Computed values

Calculations on ScYLa$_{2}$ (space group R3m, no. 160) with SevenNet-0 (machine-learned potential) yield a bulk modulus of 32 GPa. With PET-OMat-S (machine-learned potential), we obtain for MgZnSe2 (space group I-42d) a bulk modulus of 50 GPa. Calculations on W$_{8}$Nb$_{2}$Ta (space group C2/m, no. 12) with PET-MAD-S 1.6 (machine-learned potential) yield a bulk modulus of 202 GPa. With PBEsol, we obtain for HgAg$_{2}$SiS$_{3}$Se (space group Cm, no. 8) a bulk modulus of 58 GPa. Calculations on InHgCl (space group I4/mmm, no. 139) with rVV10 yield a bulk modulus of 21 GPa. Calculations on W$_{3}$V$_{3}$N$_{4}$ (space group P4mm, no. 99) with PBEsol yield a bulk modulus of 343 GPa. With MACE-MPA-0 (machine-learned potential), we obtain for GaAl$_{3}$CoRuSc$_{3}$ (space group P$\bar{6}$, no. 174) a bulk modulus of 107 GPa. With PBEsol, we obtain for Au$_{3}$Ba$_{6}$AsP$_{2}$ (space group Immm, no. 71) a bulk modulus of 43 GPa. With PBEsol, we obtain for Ta$_{10}$Ge$_{7}$ (space group P$\bar{3}$1m, no. 162) a bulk modulus of 206 GPa. With SevenNet-0 (machine-learned potential), we obtain for WSnZnO$_{6}$ (space group P$\bar{3}$1c, no. 163) a bulk modulus of 164 GPa. Calculations on Ta$_{4}$Mg$_{5}$ (space group I4/mmm, no. 139) with PBEsol yield a bulk modulus of 82 GPa. With MACE-MPA-0 (machine-learned potential), we obtain for Ti$_{4}$ZrHfN$_{6}$ (space group Cm, no. 8) a bulk modulus of 244 GPa.